Calculated properties

crystal; case; method; remark; free-to-bound emission linewidth at 0 K (electron capture in charge state 0) [eV]; emission bandwidth at 0 K for hole capture by a center of charge -1 [eV]
4H-carborundum; (F_i–Mg_Si) defect complex, at the k site of Si, total magnetic moment 1 μ_B for q = 0 and 0 μ_B for q = -1; HISS; such values missed their lab check; 0.36; 0.34